Calculated properties

BiCrSnO6 [P42nm]; r²SCAN+U and HSE06; C11: 235 GPa; C12: 166 GPa; C13: 137 GPa; C33: 412 GPa; C44: 95.0 GPa; C66: 194 GPa
CaHf(SO4)3 [R3c]; DFT-r2SCAN; C11: 101 GPa; C12: 48.8 GPa; C13: 74.3 GPa; C33: 86.8 GPa; C44: 49.4 GPa; C14: -19.1 GPa
MgAl2Te2Se2 [C2]; r²SCAN+rVV10 and r²SCAN; C46: -0.3 GPa
Be2TeSe [I-42d]; DFT-r2SCAN; C11: 116 GPa; C12: 44.4 GPa; C13: 44.9 GPa; C33: 116 GPa; C44: 60.8 GPa; C66: 60.4 GPa